Simulation summary

bare Mo(110) versus AlN(0001), with NH2 on three in four of the top Al atoms and NH3 on the rest, initial uptake of Mo(CO)6 with no inhibitor, precursor at 10 Pa | transition-state theory on rev-vdW-DF2//r2SCAN+rVV10 (no better than guessing on published processes) (remark: this method missed its lab check on sticking probabilities; first steps on ideal surfaces, not a film's selectivity; this approach missed its lab check on selectivity; uptake on Mo(110) may be too high) | log10 of the uptake rate ratio of Mo(110) to AlN at 150 °C 17.5 | log10 of the uptake rate ratio of Mo(110) to AlN at 250 °C 14.8 | log10 of the uptake rate ratio of Mo(110) to AlN at 350 °C 13.0